HSE06 ΔSCF on r²SCAN+rVV10 geometries gives a surface Zr atom (bonded to 6 O, and to N of the adsorbate; 1.2 Å below the adsorbate-free surface's top heavy atom) beside reacted Ta(NtBu)(NEt2)3 (split into C12H29N3Ta (on O and Zr) and C4H10N (on Zr)) on clean monoclinic ZrO2(-111) slab (adsorbate coverage of 0.56 per nm²) (remark: its lab check passed, but had no case like this; other products may be lower; less sure for a transition metal in a compound) a Zr 3d5/2 BE shift from the substrate signal of -0.53 eV.

DD-PBE0 on HSE06 geometries predicts that a C-on-Si antisite defect paired with a Mg substitutional on Si in 4H-silicon carbide (4H polytype, charge -1, spin 1/2, on the quasi-cubic site of Si and the quasi-cubic site of Si, about C1 symmetry, nucleus: Si with 4 C at 1.86 to 1.93 Å, 1.93 Å from the atom with the most spin, mean of 2 alike) has a net unpaired spin inside the atomic Voronoi polyhedron of 0.006 electrons.

r2SCAN predicts that Ti migration by the interstitial mechanism in α-quartz GeO2 (P3121) (path: the lowest for long-range travel along one line, charge +4) (remark: a rival form or path lies close; not checked against measurements) has an E_m(ΔV/V_0 = -1.5%, hydrostatic strain) of 1.138 eV, an E_m(ΔV/V_0 = +1.5%, hydrostatic strain) of 1.129 eV, an activation energy for migration under -2% biaxial strain in the (001) plane of 1.119 eV, an activation energy for migration under +2% biaxial strain in the (001) plane of 1.113 eV, a lowest migration barrier over all orientations with uniaxial stress along [100] giving -1% strain of 1.132 eV and a lowest migration barrier over all orientations with uniaxial stress along [100] giving +1% strain of 1.099 eV.

rev-vdW-DF2 gives the reaction Rh(CH2CHCHCH2)(Cp)* + O* → Rh(cyclo[CCHCHCHCH])(CH2CHCHCH2)* + OH* on Rh(100) (remark: a lower path, on which other bonds change too, may exist) a length of the breaking C-H bond in the transition state of 1.44 Å, a d(H–O) at the transition state for the incipient bond of 1.24 Å, a TS imaginary mode frequency with a frozen slab (absolute value) of 1517 cm-1, a net Bader charge of the adsorbate at the transition state of -0.95 e and a zero-point energy correction to the forward activation energy of -0.09 eV.

collision-limit rate theory on r²SCAN-D4//ωB97X-D3(BJ) predicts that the gas-phase ligand exchange ScCp2Cl + Zn(C2H5)2 → Sc(C2H5)Cp2 + Zn(C2H5)Cl (remark: not checked against measurements; no saddle was found, and the real rate may be far lower) has an upper bound on log10 k_HPL at 100 °C (k in cm³/molecule/s) of -18.6, an upper bound on log10 k_HPL at 200 °C (k in cm³/molecule/s) of -16.8, an upper bound on log10 k_HPL at 300 °C (k in cm³/molecule/s) of -15.6 and an upper bound on log10 k_HPL at 400 °C (k in cm³/molecule/s) of -14.8.

rev-vdW-DF2 gives the reaction of adsorbed Al(CH3)3Cl with adsorbed ZrCl3 to adsorbed Al(CH3)2Cl and adsorbed Zr(CH3)Cl3 on Al-terminated D0₂₃-ZrAl3(110) (remark: this method missed its lab check; the path's real top is probably higher; only an estimate, as no saddle converged) an activation barrier from reactants adsorbed at infinite separation of 0.13 eV.

r²SCAN+rVV10 on rescaled rev-vdW-DF2 geometries predicts that Ti in place of one Ni atom 1.4 Å below the Al-terminated NiAl(100) surface (remark: the same calculation in rev-vdW-DF2 missed its lab check on pure metals; metastable, as a structure with a displaced host atom lies lower) has an energy of segregation from the corresponding site 4.3 Å deep to this site (negative if favorable) of -0.72 eV.

HSE06 on r²SCAN geometries predicts that oxygen-doped SiGe (F-43m) with a dopant concentration of 7.3×10²⁰ atoms/cm³ (3.12% of the germanium replaced) (ordered alloy, periodic array of neutral dopants, at the undoped r2SCAN lattice, site symmetry mm2, no spin-orbit coupling) (remark: not checked against measurements; one dopant per cell can't show mixed charge states) has a host-band free-carrier density normalised to the dopant density of 0.00.

r²SCAN on HSE06 geometries gives a N substitutional on O paired with a N substitutional on O in cassiterite (tin dioxide) (charge +2, spin 1, about C1 symmetry, nucleus: Sn with 5 O at 2.01 to 2.06 Å and 1 N at 2.34 Å, 2.34 Å from the atom with the most spin) a net unpaired spin inside the atomic Voronoi polyhedron of 0.034 electrons.

rev-vdW-DF2 gives solid Os(C20H28) (C20H28 has SMILES CC(C)(C)C([c-]1cccc1)C([c-]1cccc1)C(C)(C)C) (molecular crystal, space group Pbca, 8 formula units per primitive cell, hypothetical packing copied from the Ru analogue) a D_calc of 1.887 g/cm3, a min(a, b, c) of 8.601 Å, a lattice constant along the cell axis of intermediate length of 15.273 Å and a max(a, b, c) of 24.585 Å.

r²SCAN on HSE06 geometries gives a Ga substitutional on In paired with a Zn substitutional on In in bixbyite indium(III) oxide (charge 0, spin 1/2, on the In site with 6 O at a mean 2.18 Å and the In site with 6 O at a mean 2.19 Å, about C1 symmetry, nucleus: Zn with 5 O at 2.00 to 2.30 Å, part of the defect, 2.66 Å from the atom with the most spin) (remark: a lower, rearranged state exists; the isotropic part lacks core polarization) an a_iso(⁶⁷Zn) of -18.6 MHz and an axial hyperfine parameter b(⁶⁷Zn) (where A∥ = a + 2b) of 2.09 MHz.

r2SCAN predicts that an O atom (bonded to 1 Ga and 3 Zn at 1.85 to 2.32 Å) in amorphous Ga-Zn-O with Ga:Zn = 1:2 (quenched structure 3, no defects) (remark: such values missed their lab check; a learned potential made the glass) has an oxygen-17 quadrupolar coupling C_Q of -3.41 MHz and an asymmetry parameter of the nuclear quadrupole interaction of 0.71.

ωB97X-D3(BJ) gives the reactant complex of the gas-phase protolysis TaI5 + CH3SH → Ta(CH3S)I4 + HI (singlet) a r_H–I (bond formed during the reaction) of 3.07 Å and a MBO(H–I) for the bond formed during the reaction of 0.00.

r2SCAN predicts that an added Ge atom in a-Si4O5N2 (charge q = +2, E_F − E_VBM = E_g/2, mean of the per-cell minimum-energy sites) (remark: not checked against measurements; a learned potential made the glass) has a solution energy with bulk germanium as the reference state of 2.81 eV and a formation energy with μ_Ge set to the energy of an isolated Ge atom of -1.07 eV.

a mean-field microkinetic model on rev-vdW-DF2 (worse than guessing on published processes) predicts that thermal ALD of MoSi2 on Mo/Si-terminated tetragonal MoSi2(110) from MoF5, then SiH3N(CH3)2 (doses: 10 Pa for 2 s then 100 Pa for 10 s, with 5 s purges) (remark: this model missed its lab check; growth from the precursor alone may be false; some by-products' volatility is assumed; saturation is unsure, as dense layers rebuild the surface; no growth of MoSi2, with solid C favoured; that may be false, as this functional puts deposition too far uphill; the amount may depend on the film's assumed reach) has a net Mo GPC at 200 °C of 0.014 atoms/nm² and a net Si GPC at 200 °C of 0.028 atoms/nm².

LAK ΔSCF on r²SCAN geometries predicts that an In atom (neighbours O at 2.06, 2.06, 2.07 and 2.17 Å; nearest metal Ga at 3.15 Å; 2.32 Å from the defect) at an O vacancy (charge +2; the missing O was bonded to 2 In and 1 Ga; nearest metals Ga at 2.0 Å, In at 2.3 Å, In at 2.6 Å, Ga at 2.9 Å and Ga at 3.7 Å) in amorphous In-Ga-O with In:Ga = 2:1 (remark: not checked against measurements; a learned potential made the glass; without the cell's charged background, about 0.2 eV higher per unit of positive charge) has a ΔE_B(In 3d) with respect to the pristine-film In average of 0.68 eV.

ωB97M-V//ωB97X-D3(BJ) (ωB97X-V for some structures) gives a gas-phase ligand-exchange intermediate (reactants WH(O)F3 + BH3, products WH2(O)F2 + BH2F) (singlet spin state, old bonds retained alongside the new) (remark: not checked against measurements) a ΔH(298 K) relative to separated reactants of -54.9 kJ/mol.

LC-ωPBE-D3(BJ)/SMD//B3LYP-D4 with no outer waters gives the aqueous conversion of [Y(C2H4O7P2)(H2O)4]⁻ (capped trigonal prismatic, singlet, ligand bound by 3 phosphoryl O, protonated at alcohol O) to [Y(C2H5O7P2)(OH)(H2O)4]⁻ (dodecahedral, singlet, ligand bound by 3 phosphoryl O, protonated at alcohol O and phosphoryl O) (balanced by liquid water; ligand, in any protonation state: 1-hydroxyethane-1,1-diphosphonate) (remark: not checked against measurements) a standard Gibbs free energy change at 25 °C of 29.0 kJ/mol.

r²SCAN+rVV10 gives niobium (110) surface, bare before adsorption, with 4.3 × 10¹⁴ S atoms/cm² adsorbed (surface unit cell of 0.92 nm²) a mean Bader charge of added S bonded to 4 Nb of -1.07 e and a d_S-Nb (avg.), added S bound to 4 Nb of 2.598 Å.

r²SCAN+rVV10 gives a Br atom (bonded to 3 Ru of the surface) of reacted TiBr4 (split into Br3Ti (on O and Ru) and Br (on Ru)) on (2×2)-O_hcp/Ru(0001) at θ_O = 0.25 (adsorbate coverage of 0.99 per nm²) (remark: other products may be lower) a min. Br-Ru bond length (to surface) of 2.58 Å, a longest Br–Ru bond length to the surface of 2.65 Å and a vertical distance above the highest heavy atom of the adsorbate-free surface of 1.0 Å.

PBEsol predicts that Ga migration by the vacancy mechanism in cubic Sc2O3 (Ia-3) (path: the lowest for long-range travel, on Sc's site, paired with a vacancy of Sc, charge -3) (remark: a rival form or path lies close; not checked against measurements) has a pressure derivative of the migration barrier, dE_m/dP of -2.1 Å^3, a biaxial strain sensitivity of the activation energy for migration, (001) plane, tension positive, signed minimum over orientations of -26 meV/%, a highest slope of migration energy vs. tensile biaxial strain in the (001) plane among hop orientations of 128 meV/%, a lower limit over orientations of the slope of hopping barrier versus tensile strain, uniaxial loading along [110] of -51 meV/% and an upper limit over orientations of the slope of hopping barrier versus tensile strain, uniaxial loading along [110] of 92 meV/%.

optB88-vdW on rev-vdW-DF2 geometries gives an ordered monolayer of the sulfonic acid C18H38O3S (R-SO3H → RSO3* + H*, R = octadecyl, H* on a surface anion) on bare (010) facet of the β polymorph of Ga2O3 (molecular coverage 4.37 nm⁻², 3 per periodic cell) (remark: this kind of calculation missed its lab check; such changes were mostly too negative) a Φ_coated − Φ_uncoated (step in E_vac at zero band bending) of -1.21 eV.

PW6B95-D3(BJ)//ωB97X-D3(BJ) predicts that an intermediate of the gas-phase oxidative addition Ru(Me-amd)2(CO) + HI → RuH(Me-amd)2I(CO) (singlet, with both the old and the new bonds; Me-amd: N,N'-dimethylacetamidinate) (remark: not checked against measurements) has a ΔH(298 K) relative to separated reactants of -78.7 kJ/mol.

r2SCAN predicts that a Si• dangling bond, back-bonded to O, O and Ge, near the SiO2/Ge(001) interface (1.1 Å into the amorphous SiO2 from interface 2, total charge 0, reaction: Si• + H2 → Si-H + H) (remark: one path at one site in one model; the bonds that change differ from those named; the released atom ends up bonded, not free; an end point may not be fully relaxed; the path dips below its start; the same calculation in HSE06 missed its lab check) has an E_IS − E(DB⁰) − E(H2, gas) of -0.61 eV.